AgAl3 (space group Pm-3m, cubic), (111) slab, 14.1 Å thick film; RPBE+D3 (remark: doubtful); electronic DOS in a window of about ±0.2 eV centered on the Fermi energy: 0.440 states/eV per atom
L12 Ir3Zr, (111) slab, 11.5 Å thick film; DFT-PBEsol; electronic DOS in a window of about ±0.2 eV centered on the Fermi energy: 1.020 states/eV per atom
AgCa (space group Cmcm, orthorhombic), (100) slab, 8.2 Å thick film; DFT-PBE; electronic DOS in a window of about ±0.2 eV centered on the Fermi energy: 0.630 states/eV per atom
Ti4CS (space group I-4m2); RPBE; electronic DOS in a window of about ±0.2 eV centered on the Fermi energy: 0.555 states/eV per atom
GeSiTi (space group F222, orthorhombic), (110) slab, 8.4 Å thick film; PW91; electronic DOS in a window of about ±0.2 eV centered on the Fermi energy: 0.565 states/eV per atom
AgAu5 (space group C2/m, monoclinic), (100) slab, 21.5 Å thick film; DFT (LDA); electronic DOS in a window of about ±0.2 eV centered on the Fermi energy: 0.310 states/eV per atom
Heusler AlRu2Ti; DFT-PBE; electronic DOS in a window of about ±0.2 eV centered on the Fermi energy: 0.880 states/eV per atom; average electron speed at the Fermi level: 3.371 10⁵ m/s
alpha-Hf, (10-10) slab, 8.2 Å thick film; DFT-PBEsol; electronic DOS in a window of about ±0.2 eV centered on the Fermi energy: 1.256 states/eV per atom
PdSn4 (space group Ccce), (110) surface, 8.4 Å film; DFT-PBE; electronic DOS in a window of about ±0.2 eV centered on the Fermi energy: 0.447 states/eV per atom
CoFe (space group R-3m, rhombohedral), (11-20) slab, 6.2 Å thick film; DFT-PBEsol (remark: doubtful); electronic DOS in a window of about ±0.2 eV centered on the Fermi energy: 1.277 states/eV per atom; spin polarisation of the electronic states near the Fermi level: -64.77 %
ε-Ag3Sn (space group Pmmn, orthorhombic), (100) slab, 4.9 Å thick film; DFT-PBE; electronic DOS in a window of about ±0.2 eV centered on the Fermi energy: 0.553 states/eV per atom
C2HfTa (space group P4/mmm, tetragonal), (110) slab, 4.5 Å thick film; optB88-vdW; electronic DOS in a window of about ±0.2 eV centered on the Fermi energy: 0.308 states/eV per atom
orthorhombic NiSi (space group Pnma, orthorhombic), (100) slab, 7.8 Å thick film; vdW-DF-C09 (remark: doubtful); electronic DOS in a window of about ±0.2 eV centered on the Fermi energy: 0.546 states/eV per atom
CsCl-type AlNi, (110) slab, 16.2 Å thick film; DFT (LDA); electronic DOS in a window of about ±0.2 eV centered on the Fermi energy: 0.433 states/eV per atom
InAl3, (0001) film, about 8 Å thick; MS2 (remark: doubtful); electronic DOS in a window of about ±0.2 eV centered on the Fermi energy: 0.534 states/eV per atom
HfN (space group P63mc), (11-20) surface, 8.6 Å film; DFT-PBE; electronic DOS in a window of about ±0.2 eV centered on the Fermi energy: 0.351 states/eV per atom